{"formula": "baddeleyite-type hafnium(IV) oxide", "case": "substitutional W on the Hf site paired with substitutional C on the O site, charge +1, spin 1/2, on the O site with 4 Hf at a mean 2.20 Å, about C1 symmetry, nucleus: Hf with 6 O at 2.03 to 2.23 Å and 1 C at 2.44 Å, 2.44 Å from the atom with the most spin", "xc": "HSE06", "remark": "this charge is never the stable one", "site spin magnetisation (Voronoi-cell integration) [electrons]": 0.048, "Ns↑ − Ns↓ in the atom's PAW sphere [electrons]": 0.001, "l = 1 component of the spin population in the atom's PAW sphere [electrons]": 0.004, "d-projected spin magnetization within the atom's PAW sphere [electrons]": 0.033}
{"formula": "3C-carborundum", "sg": "F-43m", "case": "substitutional Au on the Si site, 3C polytype, charge -1, spin 1, about C3v symmetry, nucleus: C with 4 Si at 1.87 to 1.89 Å, 4.82 Å from the atom with the most spin, mean of 3 alike", "xc": "r2SCAN on HSE06 geometries", "remark": "the ground state is unsure", "site spin magnetisation (Voronoi-cell integration) [electrons]": 0.019}